Calculated properties

SiC (P-6m2) was studied in PBEsol, where its mean electron mass equals 0.39 electron masses. When SiC (alpha, wurtzite, P63mc) is measured, the electron mass is 0.6 m_e (300 K).

Hf3SSe5 (R3, #146) (under biaxial strain of +0.5% in the (0001) plane) was studied in r²SCAN+D3(BJ), where its mean electron mass equals 0.53 electron masses.